{"formula": "gaseous S(O)H", "case": "name: hydridooxosulfur", "xc": "binary-encounter-Bethe (BEB) theory on G0W0 levels//ωB97X-D3(BJ)", "remark": "not checked against measurements", "total electron-impact ionization cross section at 100 eV [Å²]": 5.16, "total electron-impact ionization cross section at 200 eV [Å²]": 4.19, "total electron-impact ionization cross section at 500 eV [Å²]": 2.50, "total electron-impact ionization cross section at 1000 eV [Å²]": 1.53}
{"formula": "gaseous TaF4(NHtBu)", "case": "name: (tert-butylamido)tetrafluorotantalum", "xc": "binary-encounter-Bethe (BEB) theory on G0W0 levels//ωB97X-D3(BJ)", "remark": "not checked against measurements", "total electron-impact ionization cross section at 100 eV [Å²]": 21.5, "total electron-impact ionization cross section at 200 eV [Å²]": 18.3, "total electron-impact ionization cross section at 500 eV [Å²]": 11.4, "total electron-impact ionization cross section at 1000 eV [Å²]": 7.06}
{"formula": "gaseous W(tBu)F5", "case": "name: (tert-butyl)pentafluorotungsten", "xc": "binary-encounter-Bethe (BEB) theory on G0W0 levels//ωB97X-D3(BJ)", "remark": "not checked against measurements", "total electron-impact ionization cross section at 100 eV [Å²]": 20.8, "total electron-impact ionization cross section at 200 eV [Å²]": 17.9, "total electron-impact ionization cross section at 500 eV [Å²]": 11.3, "total electron-impact ionization cross section at 1000 eV [Å²]": 7.03}
{"formula": "gaseous SnF4(SMe2)", "case": "name: (dimethyl sulfide)tetrafluorotin", "xc": "binary-encounter-Bethe (BEB) theory on G0W0 levels//ωB97X-D3(BJ)", "remark": "not checked against measurements", "total electron-impact ionization cross section at 100 eV [Å²]": 16.6, "total electron-impact ionization cross section at 200 eV [Å²]": 14.1, "total electron-impact ionization cross section at 500 eV [Å²]": 8.78, "total electron-impact ionization cross section at 1000 eV [Å²]": 5.45}
{"formula": "gaseous VO(OEt)3", "case": "name: triethoxooxovanadium", "xc": "binary-encounter-Bethe (BEB) theory on G0W0 levels//ωB97X-D3(BJ)", "remark": "not checked against measurements", "total electron-impact ionization cross section at 100 eV [Å²]": 27.6, "total electron-impact ionization cross section at 200 eV [Å²]": 22.8, "total electron-impact ionization cross section at 500 eV [Å²]": 13.8, "total electron-impact ionization cross section at 1000 eV [Å²]": 8.46}
{"formula": "gaseous SnF3I", "case": "name: trifluoroiodotin", "xc": "binary-encounter-Bethe (BEB) theory on G0W0 levels//ωB97X-D3(BJ)", "remark": "not checked against measurements", "total electron-impact ionization cross section at 100 eV [Å²]": 10.7, "total electron-impact ionization cross section at 200 eV [Å²]": 8.94, "total electron-impact ionization cross section at 500 eV [Å²]": 5.50, "total electron-impact ionization cross section at 1000 eV [Å²]": 3.41}
{"formula": "gaseous PbOF", "case": "name: fluorooxolead", "xc": "binary-encounter-Bethe (BEB) theory on G0W0 levels//ωB97X-D3(BJ)", "remark": "not checked against measurements; too low, as an outer core shell is left out", "total electron-impact ionization cross section at 100 eV [Å²]": 6.57, "total electron-impact ionization cross section at 200 eV [Å²]": 5.50, "total electron-impact ionization cross section at 500 eV [Å²]": 3.39, "total electron-impact ionization cross section at 1000 eV [Å²]": 2.09}
{"formula": "gaseous AsOCl", "case": "name: chlorooxoarsenic", "xc": "binary-encounter-Bethe (BEB) theory on G0W0 levels//ωB97X-D3(BJ)", "remark": "not checked against measurements", "total electron-impact ionization cross section at 100 eV [Å²]": 8.13, "total electron-impact ionization cross section at 200 eV [Å²]": 6.43, "total electron-impact ionization cross section at 500 eV [Å²]": 3.76, "total electron-impact ionization cross section at 1000 eV [Å²]": 2.27}